r²SCAN+rVV10 predicts that Bi₃AlS₆ (Cmc2₁) has a distance between the nearest aluminum and sulfur atoms of 2.23 angstrom and a distance between the nearest bismuth and sulfur atoms of 2.70 angstrom.
DFT (r2SCAN) gives Ta4W5Mo4 (C2/m) a first-neighbor distance r(W–W) of 2.71 angstrom, a distance between the nearest tantalum and molybdenum atoms of 2.72 angstrom and a distance between the nearest tungsten and molybdenum atoms of 2.75 angstrom.
DFT (r2SCAN) gives Ag₃Mn₃VS₈ (R3̄m) a distance between the nearest vanadium and sulfur atoms of 2.42 angstrom, a distance between the nearest manganese and sulfur atoms of 2.44 angstrom and a distance between the nearest silver and sulfur atoms of 2.70 angstrom.
r²SCAN+rVV10 gives C₁₇H₂₀O₂ (P1̄) a distance between the nearest carbon and hydrogen atoms of 1.08 angstrom, a distance between the nearest carbon and oxygen atoms of 1.21 angstrom and a first-neighbor distance r(C–C) of 1.36 angstrom.
r²SCAN+rVV10 gives Rb₂KAt₃ (P3̄m1) a distance between the nearest potassium and astatine atoms of 3.61 angstrom and a distance between the nearest rubidium and astatine atoms of 3.72 angstrom.
DFT (r2SCAN) predicts that ZrCuGaGe (P4/nmm) has a distance between the nearest copper and germanium atoms of 2.53 angstrom, a first-neighbor distance r(Ga–Ga) of 2.71 angstrom and a distance between the nearest zirconium and germanium atoms of 2.77 angstrom.
DFT (r2SCAN) predicts that Ni6RhPt (P4/mmm) has a first-neighbor distance r(Ni–Ni) of 2.53 angstrom, a distance between the nearest nickel and rhodium atoms of 2.53 angstrom and a distance between the nearest nickel and platinum atoms of 2.55 angstrom.
DFT (r2SCAN) predicts that Ta₂NiAl₃ (R3̄m) has a distance between the nearest nickel and aluminum atoms of 2.45 angstrom and a first-neighbor distance r(Ta–Ta) of 2.88 angstrom.